compound & system & theory & remark & result \\
\hline
gas-phase insertion Pt(MeCp)(CH3)3 + SiH2 → Pt(SiH2CH3)(MeCp)(CH3)2 & - & PW6B95-D3(BJ)//ωB97X-D3(BJ) & the same calculation in ωB97M-V missed its lab check on activation energies; a lower saddle may exist & Δ‡H at 298 K (singlet PES, referenced to separated reactants) -13.5 kJ mol⁻¹ \\
the gas-phase reaction SnH3(hmds) → SnH2 + SiMe3(NHSiMe3) & hmds: bis(trimethylsilyl)amido & CCSD(T)//PBE0-D3(BJ) & not checked against measurements & enthalpy of activation, ΔH‡, at T = 298 K for one step 191.7 kJ mol⁻¹ \\
gas-phase reaction TiH4 + NH3 → TiH3(NH2) + H2 & - & ωB97M-V//PBE0-D3(BJ) & not checked against measurements; the reactants first form a complex; the barrier from the reactants' complex may be much higher & enthalpy of activation at 298 K (one step, relative to separated reactants) -24.5 kJ mol⁻¹; ΔG‡ (298 K, 1 bar), one step, relative to separated reactants 11 kJ mol⁻¹; ΔG‡ (500 K, 1 bar), one step, relative to separated reactants 36 kJ mol⁻¹; ΔG‡ (700 K, 1 bar), one step, relative to separated reactants 60 kJ mol⁻¹ \\
oxidative addition reaction Rh(Me-amd)(CO)2(g) + NH3(g) → RhH(Me-amd)(NH2)(CO)2(g) & Me-amd: N,N'-dimethylacetamidinate & ωB97M-V//ωB97X-D3(BJ) & this method missed its lab check on activation energies & Δ‡H at 298 K (singlet PES, referenced to separated reactants) 176.2 kJ mol⁻¹ \\